{"compound": "NaAgCrO4", "space_group": "I-4, tetragonal", "method": "hybrid DFT (HSE06)", "theoretical band gap [eV]": 3.14}
{"compound": "Ba4AsTe2I", "space_group": "I4/mmm, tetragonal", "method": "PET-MAD-S 1.6 (machine-learned potential)", "formation energy [eV per atom]": -1.97}
{"compound": "VGe2", "space_group": "P6222", "method": "DFT (r2SCAN)", "density of states within about 0.2 eV of the Fermi level [states/eV per atom]": 0.578}
{"compound": "ordered Cs2.5K0.5As", "space_group": "P-6m2, hexagonal", "method": "SevenNet-0 (machine-learned potential)", "bulk modulus [GPa]": 10}
{"compound": "BaCuO2", "space_group": "Cmmm, orthorhombic", "method": "DFT-PBEsol", "volume [Å³ per atom]": 14.9}
{"compound": "Sr2Mg2SiGe", "space_group": "Pmc21, orthorhombic", "method": "MACE-MPA-0 (machine-learned potential)", "bulk modulus [GPa]": 42}
{"compound": "Cr2RhCu", "space_group": "P4/mmm", "method": "DFT-PBEsol", "volume [Å³ per atom]": 12.1}
{"compound": "In2Al6Sb5As3", "space_group": "P3m1, trigonal", "system": "under biaxial strain of -1% in the (0001) plane", "method": "PET-OMAD-S (machine-learned potential)", "energy relative to the unstrained cell [meV/atom]": 1.948, "mean in-plane stress, positive in tension [GPa]": -1.127}